DFT results

With RPBE at r²SCAN's lattice, we obtain for vanadium on the silicon site neighboring antisite silicon on the carbon sublattice in 4H-carborundum (4H host, defect with charge +1 and trigonal C3v symmetry) an average distance between the defect Si atom and 3 neighboring Si atoms of 2.204 angstrom.
Calculations on a silicon–bismuth defect pair (Si$_{i}$–Bi$_{Si}$) in diamond cubic elemental silicon (space group Fd$\bar{3}$m) (defect charge +1, Cs point symmetry) with HSE06 at r²SCAN's lattice yield an interatomic distance d_Si–Si from the defect Si, averaged over 3 adjacent Si atoms (single-k-point calculation, 64-site supercell) of 2.460 angstrom.